DFT results

crystal & symmetry & method & formation energy [eV per atom] \\
\hline
WMoO4 & Cmmm & r2SCAN+U & -2.11 \\
trigonal Mg$_{2}$In$_{2}$TeS$_{4}$ & P$\bar{3}$m1, trigonal & HSE06+D3 & -0.98 \\
ScHfPt6 & P63/mmc & DFT (r2SCAN) & -1.12 \\
tetragonal CuAl$_{3}$P$_{2}$Se$_{2}$ & P$\bar{4}$m2, tetragonal & DFT (r2SCAN) & -0.74 \\
Y4Zr3O12 & P-1 & hybrid DFT (HSE06) & -3.70 \\
CuIn2Se4 & Fd-3m & r2SCAN+rVV10 & -0.50 \\
monoclinic Ho$_{2}$Pt$_{8}$B & Pm, monoclinic & DFT (r2SCAN) & -0.85 \\
orthorhombic Zr$_{4}$Al$_{2}$S & Amm2, orthorhombic & r2SCAN+rVV10 & -0.74 \\
hexagonal ordered InTe$_{0.5}$Se$_{0.5}$ & P$\bar{6}$m2, hexagonal & r2SCAN+rVV10 & -0.53 \\
Sc3Mo4 & I4/mmm & DFT (r2SCAN) & 0.03 \\
Pr3Ni4Ga2 & C2/m & DFT (r2SCAN) & -0.47 \\
hexagonal MgZr$_{6}$Sn & P$\bar{6}$m2, hexagonal & DFT (r2SCAN) & -0.19 \\